Computed values

Crystal; Space group; Theory; Lowest optical phonon at the zone centre (negative if imaginary) [cm⁻¹]
TiSi; Cmmm, #65; PBE; 122.7